First-principles data

With r²SCAN+rVV10, we obtain for hexagonal In2EuP2 (P6_3/mmc, hexagonal) an interband ε2 (0.5 eV) of 7.6, an interband ε2 (0.75 eV) of 5.5, an interband ε2 (1 eV) of 6.9, an interband ε2 (1.25 eV) of 6.3, an interband ε2 (1.5 eV) of 3.1 and an interband ε2 (2 eV) of 2.8.
With r²SCAN+U, we obtain for cubic WNaO3 a unscreened plasma energy of free electrons of 3.63 eV, a lowest plasmon of 2.49 eV, a width of clear window above plasmon of 1.76 eV, a plasmonic quality −ε1/ε2 at 633 nm of 2.6, a sunlight absorbed by an opaque piece of 35 % and a daylight through a 10 nm film of 89 %.
With r²SCAN+rVV10, we obtain for triclinic C6H6As2Cl4N2 (P-1, triclinic) a formation energy of -0.26 eV per atom.
Calculations on trigonal Mn12N5 (P-31m, trigonal) with r²SCAN yield a log moment slope with log volume of 0.92 and a hydrostatic bulk modulus of 96.3 GPa.